tetragonal ZrNbO4 (P-4m2, #115), +1.5% biaxial strain in (001), no Poisson relaxation by revTPSS (remark: doubtful: the average over energy may be far from the value at the Fermi level itself, and can even change the other way) -> density of states within about 0.2 eV of the Fermi energy 0.635 states/eV per atom
monoclinic zirconium(IV) iodide (P2/c, #13), uniaxially strained by +2.4% along [100], zero transverse strain by DFT-LDA -> computed E_g^dir 1.737 eV
Cs2LiBiCl6 (P4/mmm) by DFT-LDA -> cell parameter a 5.260 angstrom, lattice parameter c 10.39 angstrom, calculated density 4.009 g/cm3, nearest-neighbor distance averaged over all atoms 2.759 angstrom
Ge5SiN8 (R-3m) by GGA-PBE -> direction-averaged hole mass m_h (harmonic mean) 0.780 m_0